Calculated properties

According to HSE06, trigonal Cd5O6Zn (P31m, #157) has an alloy formation enthalpy from the P63mc parent compounds ZnO and CdO of 7.934 meV atom⁻¹.